Q: What does PBE give for Ru2CoNiSi8 [P4mm] (at 3 GPa)?
A: The volume change is -1.813 %.

Q: What does PBE+D3(BJ) give for SnBi2P2I2 [R3m, rhombohedral] (1.5 GPa)?
A: The volume change is -3.544 %.

Q: What does rev-vdW-DF2 give for ordered W0.5Mo0.5Te2 [P-6m2, hexagonal] (4 GPa)?
A: The volume change is -7.593 %.

Task: estimate the PBEsol result for Au6CSi2 [P-62m, hexagonal] (8 GPa).
Answer: volume change -7.153 %

Q: What does PBEsol give for Pd4GeTi [P-6m2, hexagonal] (3 GPa)?
A: The volume change is -1.550 %.

Task: estimate the rVV10 result for boron nitride [P-6m2, hexagonal] (4 GPa).
Answer: volume change -7.649 %

Task: estimate the PBE result for niobium(IV) oxide [I41/amd, tetragonal] (9 GPa).
Answer: volume change -4.703 %

Q: What does r²SCAN give for cesium sodium lanthanum chloride [P4/mmm, tetragonal] (4 GPa)?
A: The volume change is -12.77 %.

Q: What does PBE+D3(BJ) give for ReWS2Se2 [P3m1, trigonal] (3 GPa)?
A: The volume change is -4.579 %.

Task: estimate the PBE result for LiFeF4 [I41/amd, tetragonal] (2.5 GPa) (remark: not the ground state).
Answer: volume change -4.607 %

Q: What does PBE give for MnPtNi6 [P4/mmm] (at 5 GPa)?
A: The volume change is -2.567 %.

Task: estimate the PBE result for Cu2MgSnS4 [P-3m1] (at 4 GPa).
Answer: volume change -8.779 %

Q: What does r²SCAN give for MoW2N3 [I4/mmm, tetragonal] (6 GPa)?
A: The volume change is -1.609 %.

Task: estimate the LDA result for NaBr2F [P4/mmm] (at 1.5 GPa).
Answer: volume change -4.439 %

Q: What does LDA give for SnPb3 [P3m1, trigonal] (0.5 GPa)?
A: The volume change is -1.354 %.

Q: What does PBEsol give for ordered Sn1.5Ge0.5C [P3m1, trigonal] (4 GPa)?
A: The volume change is -4.968 %.

Q: What does PBE give for Cu2TlTe2 [I4/mmm, tetragonal] (1 GPa)?
A: The volume change is -2.911 %.

Q: What does PBE give for Ge3C [R3m, rhombohedral] (8 GPa)?
A: The volume change is -8.056 %.

Task: estimate the PBE result for γ-TiCu [P4/nmm, tetragonal] (2 GPa).
Answer: volume change -1.469 %

Task: estimate the r²SCAN result for Ge2SiC [P3m1, trigonal] (12 GPa).
Answer: volume change -10.48 %

Task: estimate the PBE result for Fe2IrNi5 [I4/mmm, tetragonal] (8 GPa).
Answer: volume change -3.492 %

Task: estimate the PBEsol result for La2TiGaO6 [P4/mmm] (at 15 GPa).
Answer: volume change -6.427 %

Q: What does r²SCAN give for yttrium orthoniobate [P-4m2, tetragonal] (20 GPa)?
A: The volume change is -8.556 %.

Task: estimate the PBE result for copper(II) sulphide [P42/mmc, tetragonal] (20 GPa).
Answer: volume change -17.49 %